triclinic C$_{25}$H$_{27}$N$_3$O$_4$ in P1, No. 1 | r2SCAN+rVV10 | bulk elastic modulus 11 GPa